PBEsol on HSE06 geometries gives C on O's site next to Sr on Zr's site in monoclinic ZrO2 (P21/c) (charge +1, spin 1/2, on the O site with 3 Zr at a mean 2.09 Å, about C1 symmetry) (remark: this charge is never the stable one) a total net spin on carbon atoms of 0.49 electrons, a total net spin on oxygen atoms of 0.32 electrons, a total net spin on strontium atoms of 0.01 electrons and a total net spin on zirconium atoms of 0.18 electrons.
r2SCAN meta-GGA gives vacancy-mediated migration of Pt in hexagonal WC (P6̄m2) (occupying the W lattice site, associated with a missing W atom) (remark: this method missed its lab check) a Q at fixed vacancy concentration of 3.15 eV.
rev-vdW-DF2 gives an ordered monolayer of the alcohol C10H5F17O (R-OH → RO* + H*, R = 1H,1H,2H,2H-perfluorodecyl, H* on a surface anion) on bare anatase TiO2(101) (2.07 molecules per nm², 2 per cell) (remark: this kind of calculation missed its lab check) a monolayer thickness (top atom of the uncoated surface to top atom of the molecules, excluding H) of 8.7 angstrom.
transition-state theory on r²SCAN+rVV10 with PBEsol's prefactor gives a Rh monomer at a close-packed step on V(110) (remark: this method missed its lab check on barriers; the adatom is metastable, as it's lower once it enters or rearranges the surface; the program warned about an electronic state) a terrace hopping rate per path at 25 °C of 410000 s⁻¹, a terrace hopping rate per path at 100 °C of 8.7e+06 s⁻¹, a terrace hopping rate per path at 250 °C of 2.9e+08 s⁻¹ and a terrace hopping rate per path at 400 °C of 2e+09 s⁻¹.
r2SCAN meta-GGA gives the Sr–N complex (Sr_{Hf}–N_{O}) in monoclinic HfO₂ (P2₁/c) (defect charge +3, O site with CN = 3, host d(O–Hf) = 2.04–2.14 Å) (remark: such values missed their lab check) an O 1s binding energy shift relative to defect-free bulk in the initial-state approximation (single atom 1.6 Å from the defect centre) of 4.67 eV, an O 1s binding energy shift relative to defect-free bulk in the initial-state approximation (single atom 1.7 Å from the defect centre) of 4.74 eV, an O 1s BE shift vs. the defect-free crystal in the initial-state approximation (single atom 2.9 Å from the defect centre, 3rd highest in value of 3 environments at this distance) of 0.17 eV, an O 1s BE(defective) − BE(pristine), initial state only, single atom, 2nd highest value of 3 kinds of site at 2.9 Å from the defect centre of 0.29 eV, an initial-state O 1s core-level binding-energy shift relative to the perfect crystal (single atom 2.9 Å from the defect center, highest value among 3 inequivalent sites at that distance) of 1.09 eV and an O 1s binding energy shift relative to defect-free bulk in the initial-state approximation (single atom 3.1 Å from the defect centre) of 0.95 eV.
r²SCAN+rVV10 gives bare TiO₂-terminated tetragonal SrTiO₃(001) after adsorption of 9.9 HCl per nm² (1.21 nm² surface cell) (remark: a rebuilt layer, which a real surface needn't reach; from a provisional projection) a mean ICOHP of the intact back bonds to Sr, Ti before the modification (surface O bonded to 1 H of the added atoms) of -2.84 eV and a mean ICOHP of the intact back bonds to Sr, Ti after the modification (surface O bonded to 1 H of the added atoms) of -1.75 eV.
PBEsol on HSE06 geometries gives W on Ga's site in beta-Ga2O3 (C2/m) (charge 0, spin 3/2, on the Ga site with 6 O at a mean 2.00 Å, about Cs symmetry, nucleus: Ga with 4 O at 1.83 to 1.87 Å, 3.33 Å from the atom with the most spin) (remark: rough, as it's sensitive to the k-mesh; the isotropic part lacks core polarization) an A_iso(⁶⁹Ga) of 9.04 MHz and a Ga-69 dipolar hyperfine constant A_dip (A∥ = A_iso + 2A_dip) of 0.49 MHz.
r2SCAN meta-GGA gives vacancy-mediated migration of Re in tetragonal CuAl₂ (I4/mcm) (occupying the Al lattice site, associated with a missing Al atom) a net Bader charge of the Re atom in the transition state of -2.10 e, a transition-state rhenium magnetic moment of 0 μB, a V_rel (saddle point) of -9.9 Å³, a closest Re-Cu contact in the saddle-point configuration of 2.51 angstrom and a closest Re-Al contact in the saddle-point configuration of 2.70 angstrom.
HSE06 on r²SCAN geometries gives cubic SiC (3C, F-43m) with 3.12% of the carbon atoms replaced by thallium (1.5×10²¹ cm⁻³) (periodically doped with neutral impurities, r2SCAN cell parameters from before doping, excluding SOC) (remark: not checked against measurements) a calculated centre of gravity of the lowest majority-spin impurity band in the gap above the valence-band edge of 1.32 eV, a calculated bottom of the lowest majority-spin impurity band in the gap, above the valence band edge of 1.32 eV, a calculated top of the lowest impurity band in the majority-spin channel in the band gap, measured from the valence band maximum of 2.06 eV, a degree of filling of the lowest majority-spin impurity band in the forbidden gap of 100 %, a localisation on the Tl atom of the lowest majority-spin in-gap impurity band of 32 % and a weight on atoms neighboring Tl of the lowest majority-spin impurity band in the band gap of 27 %.
ωB97M-V//r²SCAN+rVV10 predicts that the reaction Cd* + 2 F* + 2 Zn(C2H5)2(g) → Cd vacancy + Cd(C2H5)2(g) + 2 ZnF(C2H5)(g) at a top Cd atom (originally bonded to 7 F) on CdF₂(111) facet (1.50 nm² surface cell) (remark: r2SCAN+rVV10 missed its lab check on which materials etch) has a total reaction energy per atom removed of 3.83 eV.
ωB97M-V/SMD//B3LYP-D4 predicts that the second intermediate in the aqueous cleavage of the Si-O bond of Si(OH)3-OGe(OH)3 (a cluster model of SiGe's oxide) by H3PO4 with H3O⁺ (3 further explicit waters, etchant at 1 mol/L, its parts already together, associative path; at this point: adduct) has a Wiberg bond order between the central Si and the leaving O of 0.34, a central Si atomic charge (IAO) of 1.90 e and a net atomic charge of the leaving O from IAO population analysis of -0.81 e.
r²SCAN-D4//ωB97X-D3(BJ) gives the gas-phase dissociative electron attachment e⁻ + AsMe2(OtBu) → AsMe2 + OtBu⁻ (remark: not checked against measurements) a thermochemical threshold at 0 K of 1.20 eV.
DFT (PBEsol) gives a single Ag adatom on the Al(110) surface (remark: the same calculation in r2SCAN+rVV10 missed its lab check on metal adatoms) an Ead, free-atom reference (negative for exothermic adsorption) of -3.200 eV.
r²SCAN+rVV10 predicts that 2H-WS₂:Os (P63/mmc, [Os] = 7.7×10²⁰ cm⁻³, 4.17% of W sites) (bulk layered crystal, periodic array of neutral dopants, at the undoped r2SCAN+rVV10 lattice, second-lowest competing form, site symmetry m) (remark: not checked against measurements) has an energy relative to the preferred form with site symmetry mm2 of 0.50 eV, an average bond length around Os of 2.468 angstrom, a shortest Os nearest-neighbor distance of 2.318 angstrom, a longest Os nearest-neighbor bond length of 3.072 angstrom and a magnitude of the Os off-centring from the lattice site of 0.28 angstrom.
HISS gives C_Si near the SiO₂/4H-SiC polar-face interfaces (model 3) (1.6 Å into the 4H-SiC from interface 2, the C face, (000-1), of 4H-SiC against SiO2, at a site bonded to 4 C, Fermi level at the VBM of 4H-SiC, against graphite and Si) (remark: one site in one model; includes a wider rearrangement of the stack; not checked against measurements) a formation energy, charge state -2 of 9.50 eV.
ωB97M-V/C-PCM//B3LYP-D4 gives the aqueous cleavage of the Si-O bond of SiF3-OAl(OH)3⁻ (a cluster model of a silicate of Al) by OH⁻ (3 further explicit waters, etchant at 1 mol/L, associative path) (remark: this method missed its lab check; continuum solvation is poor at so high a charge; includes the metal's uptake of water; the metal may hold too few waters; forms with a further bridge, which can be much lower, were left out) a ΔG(separated reactants → adduct Int4) at 25 °C of 7.9 kJ mol⁻¹, a free energy of intermediate 5 (adduct) at 25 °C with respect to the separated reactants of -14.7 kJ mol⁻¹, a relative free energy of TS6 (Si-O scission, 25 °C, isolated reactants = 0) of 4.9 kJ mol⁻¹ and a free energy of the product complex with respect to the isolated reactants at 25 °C of -31.3 kJ mol⁻¹.
HSE06 ΔSCF on r²SCAN geometries gives an O atom (neighbours In at 2.11 Å (which has 6 O), In at 2.11 Å (5 O), In at 2.20 Å (6 O)) in amorphous InZnO_x (In/Zn = 2/1) (quenched sample no. 4, free of defects) (remark: not checked against measurements; a learned potential made the glass) an O 1s XPS binding energy shift vs. the mean over O atoms in the defect-free film of 0.04 eV.
r²SCAN ΔSCF on HSE06 geometries gives an O atom (bonded to 1 Si at 1.70 Å and 2 Al at 1.90 to 1.96 Å; 2.7 Å from the defect's centre; 0.8 Å into the amorphous Al2O3 from the interface at the Si face (0001) of 4H-SiC) at interstitial H (charge -1; 2.8 Å into the amorphous Al2O3 from the interface at the Si face (0001) of 4H-SiC) in a stack of Al₂O₃ film on (0001)-oriented 4H-SiC (remark: atoms' shifts narrowly missed their lab check; one small model of the interface; includes a wider rearrangement of the stack; atoms move off their sites) a ΔEB(O 1s) relative to the same atom in the defect-free system of 1.28 eV.
harmonic transition-state theory on optB88-vdW//rev-vdW-DF2 predicts that the reaction Ru(cymene)(tmm)* → Ru(cyclo[C(CH(CH3)2)CHCHC(CH2)CHCH])(tmm)* + H* on Ru(0001) precovered with 10.1 H per nm² (1.59 nm² cell, cymene: p-cymene, tmm: trimethylenemethane) (remark: the same calculation in rev-vdW-DF2 missed its lab check on clean surfaces' barriers; the search may have missed a lower arrangement of the layer; may be too fast, as any rise to the separated fragments isn't counted) has a log10 k_fwd (s⁻¹) at 200 °C of 10.1, a log10 k_fwd (s⁻¹) at 300 °C of 10.6 and a log10 k_fwd (s⁻¹) at 400 °C of 11.0.
HSE06 on r²SCAN+rVV10 geometries predicts that O-deficient, Ba-doped monoclinic HfO₂ (P21/c), 6.25% of cation sites holding Ba and 3.12% of O sites empty for charge neutrality (Hf₃₀Ba₂O₆₂ SQS supercell, one configuration, matched to the polar phase's (111) plane at 0% biaxial strain, own lowest-energy orientation) (remark: not checked against measurements; the monoclinic phase is strongly distorted) has a highest occupied electronic level measured from that of the polar Pca2_1 film, with energies lined up at the anions of -0.08 eV and an anion-aligned conduction band edge, with the polar Pca21 film's conduction band edge as zero of -0.18 eV.
DFT (PBEsol) gives the band of the Si-Si stretch of SiH3 bonded to Si (mixed with the motion of the slab's own bonds; one mode per cell) at the reacting site after the step SiH3Cl(g) → SiH3* + Cl* (at the two atoms of one dimer (bare Si and bare Si)) on otherwise H-terminated Si(001)-2×1 (cell area 2.4 nm²) (remark: not checked against measurements; the product may have lower forms; rough, from few k-points) an in-plane IR intensity per cell (x + y) of 3.2 km/mol.
LAK on r²SCAN geometries gives an O atom (bonded to 2 In and 2 Ga; 2.70 Å from the defect) at an O vacancy holding one H (charge -1; as H on metal; the missing O was bonded to 1 In and 2 Ga; nearest metals In at 1.5 Å, Ga at 2.1 Å, Ga at 2.1 Å, In at 3.2 Å and Ga at 3.4 Å) in amorphous InGaO_x (In/Ga = 2/1) (remark: such values missed their lab check; a learned potential made the glass; the structure isn't a minimum in HSE06; it may ionize in a larger cell; metals trap two of the electrons, and in HSE06 such forms are almost never as stable as charge +1) a ¹⁷O NMR quadrupolar coupling parameter C_Q of 1.46 MHz.
DFT (PBEsol) predicts that the band of the torsion of OH bonded to Si (one mode per cell) at the reacting site before the step Hf-O-H* + AlMe3 → Hf-O-AlMe2* + CH4 (earlier: HfCl4 binds at O-H and loses Cl as HCl, then H2O replaces the grafted group's Cl with OH, releasing HCl (three times)) on α-cristobalite SiO2(101) with 4.9 single silanols per nm² (1.6 nm² cell) (remark: such values missed their lab check in r2SCAN+rVV10) has an ω_harm of 870 cm⁻¹.
r²SCAN+rVV10 predicts that a single N adatom on Zr(0001) (remark: this method missed its lab check on barriers; the adatom is metastable, as it's lower once it enters or rearranges the surface; the slab's magnetism may be an artefact) has an adatom migration barrier for hopping in the most favorable direction of 0.889 eV.